Simulation summary

## Sm3Y2Pt2Pb (Cmcm, No. 63)
DFT-r2SCAN results
remark: 4f moments left out
largest atomic moment: 0.04 μB
magnetisation: 0.02 T
size of the spin polarisation at Fermi level: 5 %

## Co2MnSc6O12 (I41/amd)
r2SCAN+U+rVV10 results
remark: the magnetic order is undecided
largest atomic moment: 4.10 μB
magnetisation: 0.05 T
lead of parallel spins over the best other order: -3 meV per magnetic atom

## MgV2Si4O10F2 (C2/m, No. 12)
DFT-r2SCAN results
largest atomic moment: 2.19 μB
magnetisation: 0.00 T
lead of parallel spins over the best other order: -136 meV per magnetic atom

## Cu2Zn2VW3O16 (P2, No. 3)
DFT-r2SCAN results
largest atomic moment: 0.87 μB
magnetisation: 0.14 T
size of the spin polarisation at Fermi level: 100 %
lead of parallel spins over the best other order: 9.6 meV per magnetic atom

## In17CmAs6Se36 (P1, No. 1)
r2SCAN+rVV10 results
remark: the magnetic order is undecided
largest atomic moment: 6.71 μB
magnetisation: 0.05 T
lead of parallel spins over the best other order: 0.0 meV per magnetic atom

## Rh4Pd2Pt (R-3m, No. 166)
DFT-r2SCAN results
remark: the magnetic order is undecided
largest atomic moment: 0.11 μB
magnetisation: 0.07 T
size of the spin polarisation at Fermi level: 5 %
lead of parallel spins over the best other order: 0.0 meV per magnetic atom

## YMnFeO4 (P2_1/c, No. 14)
DFT-r2SCAN results
largest atomic moment: 3.81 μB
magnetisation: 0.00 T
lead of parallel spins over the best other order: -216 meV per magnetic atom

## Ti5CN3 (R3m, No. 160)
DFT-r2SCAN results
remark: the magnetic order is undecided
largest atomic moment: 0.27 μB
magnetisation: 0.00 T
size of the spin polarisation at Fermi level: 0.00 %
lead of parallel spins over the best other order: -1 meV per magnetic atom

## V10FeAl (P-3m1, No. 164)
DFT-r2SCAN results
largest atomic moment: 1.81 μB
magnetisation: 0.00 T
size of the spin polarisation at Fermi level: 0.00 %

## Zn15Ni13Mn2O30(OH)2 (Cm)
r2SCAN+U results
largest atomic moment: 4.17 μB
magnetisation: 0.00 T
lead of parallel spins over the best other order: -7 meV per magnetic atom

## CoCu6Sn6Sb2 (P-3m1, No. 164)
DFT-r2SCAN results
remark: the magnetic order is undecided
largest atomic moment: 0.49 μB
magnetisation: 0.00 T
size of the spin polarisation at Fermi level: 0.00 %
lead of parallel spins over the best other order: -1 meV per magnetic atom

## Na2PdTiO4 (I4/mmm, No. 139)
r2SCAN+U results
remark: the magnetic order is undecided
largest atomic moment: 0.08 μB
magnetisation: 0.03 T
size of the spin polarisation at Fermi level: 63 %
lead of parallel spins over the best other order: 2.6 meV per magnetic atom

## TiNi7Hg3 (P-3, No. 147)
DFT-r2SCAN results
remark: the magnetic order is undecided
largest atomic moment: 0.74 μB
magnetisation: 0.20 T
size of the spin polarisation at Fermi level: 58 %
lead of parallel spins over the best other order: 3 meV per magnetic atom

## Ni2Pd4AgAu3 (P4mm, No. 99)
r2SCAN+rVV10 results
remark: the magnetic order is undecided
largest atomic moment: 0.90 μB
magnetisation: 0.16 T
size of the spin polarisation at Fermi level: 33 %
lead of parallel spins over the best other order: 1 meV per magnetic atom

## Mn4PbGe (P4/nmm, No. 129)
DFT-r2SCAN results
largest atomic moment: 3.77 μB
magnetisation: 0.86 T
size of the spin polarisation at Fermi level: 10 %
lead of parallel spins over the best other order: -76.1 meV per magnetic atom

## La4Pd6O19 (I23, No. 197)
DFT-r2SCAN results
largest atomic moment: 0.12 μB
magnetisation: 0.06 T
size of the spin polarisation at Fermi level: 96 %
lead of parallel spins over the best other order: 13 meV per magnetic atom

## Ta4Co8Ga3Al (P4/mmm, No. 123)
DFT-r2SCAN results
largest atomic moment: 1.17 μB
magnetisation: 0.45 T
size of the spin polarisation at Fermi level: 100 %
lead of parallel spins over the best other order: 21 meV per magnetic atom

## Cs8HO3 (R-3m, No. 166)
r2SCAN+rVV10 results
largest atomic moment: 0.01 μB
magnetisation: 0.02 T
size of the spin polarisation at Fermi level: 27 %

## NiAu6Zn (Fm-3m, No. 225)
DFT-r2SCAN results
largest atomic moment: 0.41 μB
magnetisation: 0.03 T
size of the spin polarisation at Fermi level: 4 %
lead of parallel spins over the best other order: 11 meV per magnetic atom

## Ba7Rh2Bi (Cmc2_1, No. 36)
r2SCAN+rVV10 results
remark: the magnetic order is undecided
largest atomic moment: 0.06 μB
magnetisation: 0.01 T
size of the spin polarisation at Fermi level: 11 %

## CsTa6Si6N15F (P-6)
DFT-r2SCAN results
largest atomic moment: 0.10 μB
magnetisation: 0.06 T
size of the spin polarisation at Fermi level: 68 %

## CuCoTe2 (P-3m1, No. 164)
r2SCAN+rVV10 results
largest atomic moment: 1.10 μB
magnetisation: 0.00 T
size of the spin polarisation at Fermi level: 0.00 %
lead of parallel spins over the best other order: -13.5 meV per magnetic atom

## La2CuGaO6 (R-3, No. 148)
DFT-r2SCAN results
largest atomic moment: 0.99 μB
magnetisation: 0.00 T
lead of parallel spins over the best other order: -48 meV per magnetic atom

## Ca3VO4 (I4/mmm, No. 139)
r2SCAN+U results
largest atomic moment: 2.27 μB
magnetisation: 0.00 T
lead of parallel spins over the best other order: -44 meV per magnetic atom

## FeVSi22O48 (P1, No. 1)
DFT-r2SCAN results
remark: the magnetic order is undecided
largest atomic moment: 3.66 μB
magnetisation: 0.06 T
lead of parallel spins over the best other order: 0.0 meV per magnetic atom

## TiFeGe2 (Pbam)
DFT-r2SCAN results
largest atomic moment: 2.43 μB
magnetisation: 0.00 T
size of the spin polarisation at Fermi level: 0.00 %
lead of parallel spins over the best other order: -39 meV per magnetic atom

## GaCrO4 (Cmcm, No. 63)
DFT-HSE06 results
largest atomic moment: 0.78 μB
magnetisation: 0.00 T
lead of parallel spins over the best other order: -2 meV per magnetic atom

## NaGdZn6Ni12O32 (Cm, No. 8)
r2SCAN+U results
remark: the magnetic order is undecided
largest atomic moment: 6.77 μB

## TaCo3 (R-3m, No. 166)
DFT-r2SCAN results
largest atomic moment: 0.99 μB
magnetisation: 0.46 T
size of the spin polarisation at Fermi level: 91 %
lead of parallel spins over the best other order: 14 meV per magnetic atom

## CrTi2NbN4 (Cmmm)
DFT-r2SCAN results
largest atomic moment: 2.21 μB
magnetisation: 0.00 T
size of the spin polarisation at Fermi level: 0.00 %
lead of parallel spins over the best other order: -51 meV per magnetic atom

## Li2VF6 (P-1)
r2SCAN+rVV10 results
remark: the magnetic order is undecided
largest atomic moment: 0.79 μB
magnetisation: 0.13 T
lead of parallel spins over the best other order: 0.0 meV per magnetic atom

## MnPd2Cd (P2/m, No. 10)
DFT-r2SCAN results
largest atomic moment: 4.17 μB
magnetisation: 0.00 T
size of the spin polarisation at Fermi level: 0.00 %
lead of parallel spins over the best other order: -111 meV per magnetic atom